Calculated properties

Within r2SCAN, MnPt2 (space group I41/amd) is found to have an energy of formation of -0.60 eV/atom.
The (01-12) surface of La5Zr3N8 (space group R-3m) was studied in r2SCAN, where its surface energy equals 0.81 J/m2.
ThZrSb (space group I4/mmm) was studied in r2SCAN, where its phonon-limited resistivity at 300 K along the best direction equals 36.77 μΩ cm.
Within r2SCAN, NdThCo4 (space group R3m) is found to have an energy of formation of 0.01 eV/atom.
The (1 0 5) surface of Ta2Sn (space group I4/mmm) was studied in r²SCAN+rVV10, where its surface energy equals 2.24 J/m2.
Mn2VAl (space group Fm-3m) was studied in r2SCAN, where its energy of formation equals -0.36 eV/atom.
monoclinic GeAs (space group C2/m) was studied in G₀W₀@HSE06 with spin-orbit coupling, where its inversion energy by G0W0 (negative if inverted) equals 1.17 eV and its margin of the class by G0W0 equals 1.17 eV.
Within r2SCAN, KTa3O8 (space group P21/c) is found to have a net moment of 0.00 μB/atom.
Within AMSET (on HSE06's bands), BiScO4 (space group P2/c) (wavelength: 248, thickness: 2000, diameter: 50, bias: 3, gap: HSE06, bands: hse06) is found to have a mobility of electrons in the photodiode of 121.1 cm²/(V s) and a mobility of holes in the photodiode of 7.0 cm²/(V s).
Within r²SCAN+U, murdochite-type Mg6MnO8 is found to have a shear modulus of 114 GPa and a Young's modulus of 274 GPa.
Ag3BiTe4 (space group C2/m) was studied in HSE06, where its theoretical band gap equals 0.00 eV.
AgZnGaS3 (space group Cm) was studied in Boltzmann equation in r²SCAN, where its share of the lattice thermal conductivity that is tunnelling between modes at 300 K by the Boltzmann equation in r2SCAN equals 2.78 %, its ratio of the best direction's lattice thermal conductivity to the worst's at 300 K by the Boltzmann equation in r2SCAN equals 1.43, its lattice thermal conductivity in its worst direction at 300 K by the Boltzmann equation in r2SCAN equals 2.60 W/(m K), its mean width of the phonons, as a share of their frequency, at 300 K by the Boltzmann equation in r2SCAN equals 2.76 % and its mean lattice thermal conductivity at 300 K by the Boltzmann equation in r2SCAN equals 3.15 W/(m K).
barium diuranate (space group I41/amd) was studied in HSE06, where its theoretical band gap equals 4.02 eV.
Within r²SCAN+rVV10, the (0 4 1) surface of ordered Sr0.5Ca0.5F2 (space group Cmc21) (alternate slab termination) (remark: may be polar) is found to have a surface energy of 0.72 J/m2.
Within r²SCAN+rVV10, Ag2CdSnSeS3 (space group Cm) is found to have an energy of formation of -0.42 eV/atom.
Sc10Tl3Sb3 (space group P-62m) was studied in r2SCAN, where its shear modulus equals 52 GPa and its Young's modulus equals 127 GPa.
Within r2SCAN, BaGd2S4 (space group Pnma) is found to have an energy of formation of -2.45 eV/atom.
Within HSE06, Hg4BeSe5 (space group I-4) (temperature: 300) is found to have a lattice thermal conductivity along c at 300 K by the Boltzmann equation in HSE06 of 0.97 W/(m K).
In2AlP3 (space group I-4m2) was studied in G₀W₀@r²SCAN (with r²SCAN's spin-orbit coupling added), where its theoretical least direct gap by G0W0 with spin-orbit coupling equals 2.18 eV and its theoretical excess of the least direct gap over the band gap by G0W0 with spin-orbit coupling equals 0.00 eV.
Sc3GaO6 (space group Cmc21) was studied in DD-r²SCANH with spin-orbit coupling, where its excess of the least direct gap over the band gap by DD-r2SCANH equals 0.12 eV.
Within r2SCAN, PbY3N2 (space group P63/mmc) is found to have a shear modulus of 72 GPa and a Young's modulus of 177 GPa.
Ba2BiInSe5 (space group Cmc21) was studied in r²SCAN+rVV10, where its lowest optical vibration equals 31 cm⁻¹ and its highest vibration at Γ, with the longitudinal shift equals 238 cm⁻¹.
Within Boltzmann equation in PET-MAD, on a structure that the potential relaxed and DFT didn't, cobalt triantimonide (space group Im-3) (temperature: 300) is found to have a share of the lattice thermal conductivity that is tunnelling between modes at 300 K by the Boltzmann equation in a learned potential of 1.28 %, a share of the heat-carrying phonons' scattering that is by four-phonon collisions at 300 K by the Boltzmann equation in a learned potential of 4.8 %, a free path beyond which half of the heat is carried at 300 K by the Boltzmann equation in a learned potential of 159.2 nm, a lattice thermal conductivity along a at 300 K by the Boltzmann equation in a learned potential of 11.39 W/(m K), a lattice thermal conductivity along b at 300 K by the Boltzmann equation in a learned potential of 11.39 W/(m K) and a lattice thermal conductivity along c at 300 K by the Boltzmann equation in a learned potential of 11.39 W/(m K). As measured, it has a thermal conductivity of 5 W/(m K) (skutterudite, 300 K) and a thermal conductivity of 10 W/(m K) (skutterudite).
The (2 0 1) surface of DyPt2Si2 (space group P4/nmm) was studied in r2SCAN, where its work function equals 4.10 eV.